Calculated properties

We ran RPBE on Si-site Ti at the symmetric tilt grain boundary with (114) boundary plane and [1-10] tilt axis in C11b WSi2 (one solute atom per 0.82 nm²) (remark: not checked against measurements) and found that its minimum segregation energy over all sites, relative to a substitutional site in bulk WSi2 (negative if bound) is -1.37 eV.

We ran DFT (r2SCAN) on Cl substituting for W at the coincidence interface of tetragonal WSi2(110) with Ti-terminated TiN(111) (substituting for W 0.4 Å from the interface plane, one solute atom per 0.71 nm², matched at 4:9 surface cells, rotated by 0.2°, TiN strained by 1.2% and 0.4%) (remark: not checked against measurements; an idealized interface, with no sites tried inside the TiN; the solute relaxes over 1 Å off that site) and found that its solute segregation energy, referenced to a substitutional site in bulk WSi2 (negative values favour segregation) is -1.89 eV.